{"formula": "CaMg2CdN2I2", "sg": "Cmm2", "xc": "DFT-PBEsol", "mean distance from Ca to its 2 nearest neighbours [Å]": 2.300}
{"formula": "Ba5 Ca1 Li1 N2 Na1", "sg": "Amm2", "xc": "DFT-PBEsol", "mean distance from Ca to its 2 nearest neighbours [Å]": 2.364}
{"formula": "SrCa5SnGeO2", "sg": "Amm2", "xc": "DFT-PBEsol", "mean distance from Ca to its 2 nearest neighbours [Å]": 2.368}
{"formula": "As2 Ca3 H2 Sr1", "sg": "Fmmm", "xc": "DFT-PBEsol", "mean distance from Ca to its 2 nearest neighbours [Å]": 2.378}
{"formula": "Ca2 Cd1 I2 Mg1 N2", "sg": "Cmm2", "xc": "DFT-PBEsol", "mean distance from Ca to its 2 nearest neighbours [Å]": 2.292}